First-principles data

1. Pt₂Si (diplatinum silicide) [I4/mmm, No. 139], (100) surface, 6.0 Å thick film: DFT (PBE) DOS within ~0.2 eV of EF 0.317 states/eV per atom
2. TaNbSe3 [P21/m], (010) surface, 3.4 Å film: RPBE DOS within ~0.2 eV of EF 0.733 states/eV per atom
3. rock-salt ScN [Fm-3m], (110) surface, 11.1 Å film: DFT (LDA) DOS within ~0.2 eV of EF 0.072 states/eV per atom
4. Ti₃GaAl₂, (001) film, thickness ≈ 14 Å, indexed as {101} in the underlying tetragonal cell, Sn substituted for the outermost Al: DFT (PBEsol) DOS within ~0.2 eV of EF 0.875 states/eV per atom
5. HfZrZn, (110) film, ~9 Å thick, outermost Zn replaced by Mg: RPBE DOS within ~0.2 eV of EF 1.050 states/eV per atom
6. TaSiC2 [P3m1], (11-20) surface, 4.8 Å film: DFT (PBE) DOS within ~0.2 eV of EF 0.281 states/eV per atom
7. TiMoN(110) [I4₁md, No. 109], 4.4 Å thick film: r2SCAN+D3(BJ) DOS within ~0.2 eV of EF 0.871 states/eV per atom
8. NbFeZn₂(110) [P4/mmm, No. 123], 7.7 Å thick film: BLYP DOS within ~0.2 eV of EF 0.661 states/eV per atom, spin polarisation near the Fermi level -23.25 %, maximum local spin moment 2.444 Bohr magnetons
9. Zr₂CO(110) [P4/mmm, No. 123], 9.2 Å thick film: DFT (PBE) DOS within ~0.2 eV of EF 0.404 states/eV per atom
10. TlGaSeTe [P-3m1, No. 164], sheet, thickness 1 layer: PBE+D3 DOS within ~0.2 eV of EF 0.096 states/eV per atom
11. Al2NP [R-3m]: DFT (PBEsol) DOS within ~0.2 eV of EF 0.206 states/eV per atom, ⟨vF⟩ 8.208 10⁵ m/s
12. CoNi₂Si₆(100) [Immm, No. 71], 3.8 Å thick film: DFT (r2SCAN) (remark: doubtful) DOS within ~0.2 eV of EF 0.274 states/eV per atom
13. Ni2B [I4/mcm], (100) surface, 7.5 Å film: DFT (r2SCAN) DOS within ~0.2 eV of EF 0.645 states/eV per atom
14. rhombohedral Sb [R-3m], (0001) surface, 11.0 Å film: DFT (PBE) DOS within ~0.2 eV of EF 0.059 states/eV per atom
15. D022-ordered CrNi₃(100), 5.2 Å thick film: DFT (PBEsol) (remark: not the ground state) DOS within ~0.2 eV of EF 1.505 states/eV per atom, spin polarisation near the Fermi level 28.94 %, maximum local spin moment 2.593 Bohr magnetons
16. rutile-type tungsten(IV) oxide(100), 10.0 Å thick film: DFT (r2SCAN) DOS within ~0.2 eV of EF 0.305 states/eV per atom
17. SbVS4 [P2/m]: rVV10 (remark: doubtful) DOS within ~0.2 eV of EF 0.399 states/eV per atom
18. fcc titanium: DFT (PBE) DOS within ~0.2 eV of EF 1.718 states/eV per atom, ⟨vF⟩ 3.392 10⁵ m/s
19. Ta₂Mo₃(010) [Fmmm, No. 69], 9.2 Å thick film: DFT (PBE) (remark: doubtful) DOS within ~0.2 eV of EF 0.765 states/eV per atom
20. Mg₃Sn, (0001) film, with a thickness of about 13 Å: DFT (PBEsol) DOS within ~0.2 eV of EF 0.411 states/eV per atom
21. ordered Hf₀.₅Ti₀.₅N(010) [C2/m, No. 12], 6.1 Å thick film: DFT (PBE) DOS within ~0.2 eV of EF 0.450 states/eV per atom
22. FeNiB₂(010) [Pmn2₁, No. 31], 15.6 Å thick film: DFT (PBEsol) (remark: doubtful) DOS within ~0.2 eV of EF 0.656 states/eV per atom
23. MgCuAl₂(010) [Cmcm, No. 63], 4.6 Å thick film: PBE+D4 (remark: doubtful) DOS within ~0.2 eV of EF 0.459 states/eV per atom
24. GaSbTe3 [R3m]: DFT (LDA) DOS within ~0.2 eV of EF 0.341 states/eV per atom
25. PdNiGe₂(100) [Pmn2₁, No. 31], 7.0 Å thick film: DFT (PBEsol) DOS within ~0.2 eV of EF 0.462 states/eV per atom
26. Mg (elemental magnesium), (10-11) film, with a thickness of about 11 Å: DFT (PBEsol) DOS within ~0.2 eV of EF 0.437 states/eV per atom
27. beta-Pd₂As: DFT (r2SCAN) DOS within ~0.2 eV of EF 0.532 states/eV per atom
28. Co₂AlSi₂(0001) [P-3m1, No. 164], 18.5 Å thick film: DFT (PBE) DOS within ~0.2 eV of EF 0.283 states/eV per atom
29. InGaNAs [P3m1, No. 156]: DFT (PBE) DOS within ~0.2 eV of EF 0.106 states/eV per atom
30. VTaSe₄ [Cmmm, No. 65]: WC DOS within ~0.2 eV of EF 0.710 states/eV per atom, spin polarisation near the Fermi level 70.32 %, maximum local spin moment 1.510 Bohr magnetons
31. orthorhombic PtSi [Pnma], (100) surface, 11.1 Å film: revPBE DOS within ~0.2 eV of EF 0.299 states/eV per atom
32. orthorhombic nickel monogermanide [Pnma, No. 62]: DFT (PBE) DOS within ~0.2 eV of EF 0.276 states/eV per atom